Calculated properties

1. Zr₃Ru (Immm): PET-OMat-S (machine-learned potential) (remark: without LO-TO splitting) top zone-centre optical mode 220 cm^-1
2. InGa₃P₂Sb₂ (R3m), strained +4.5% in shear between [11-20] and [1-100]: PET-OMAD-S (machine-learned potential) (remark: without LO-TO splitting) top zone-centre optical mode 344 cm^-1
3. SrLu₂O₄ (Cmcm): DFT (r2SCAN) (remark: without LO-TO splitting) top zone-centre optical mode 621 cm^-1
4. Ca₂MgSe₃ (P-3m1): PET-OMAD-S (machine-learned potential) (remark: without LO-TO splitting) top zone-centre optical mode 285 cm^-1
5. InGaAl₂N₄ (P-42m), at 10 gigapascals: DFT (r2SCAN) (remark: without LO-TO splitting) top zone-centre optical mode 730 cm^-1
6. ZrAuZn₄ (P6/mmm), +0.8% (11-20) biaxial strain: PET-MAD-S 1.6 (machine-learned potential) (remark: without LO-TO splitting) top zone-centre optical mode 231 cm^-1
7. Ba4PI4Br (C2/m), +1.6% biaxial strain in the (100) plane: DFT-PBEsol (remark: without LO-TO splitting) top zone-centre optical mode 198 cm^-1
8. CoPS (Pmn2₁), -1% strain applied along the [100] axis: DFT-PBEsol (remark: without LO-TO splitting) top zone-centre optical mode 465 cm^-1
9. In₄AlP₅ (I-4m2): GFN1-xTB (tight binding) (remark: without LO-TO splitting) top zone-centre optical mode 366 cm^-1
10. MoFeCoPb (F-43m), same cell size and shape as CrFeCoPb: DFT-PBEsol (remark: without LO-TO splitting) top zone-centre optical mode 223 cm^-1
11. MgZnSi₂P₄ (I-4): DFT (r2SCAN) (remark: without LO-TO splitting) top zone-centre optical mode 481 cm^-1
12. Cs₂MgI₃Cl (Immm): DFT (r2SCAN) (remark: without LO-TO splitting) top zone-centre optical mode 192 cm^-1